Computed values

compound, symmetry, theory, net spin moment [μB per atom]
hexagonal ThGeSi, "P-6m2, hexagonal", r2SCAN, 0.00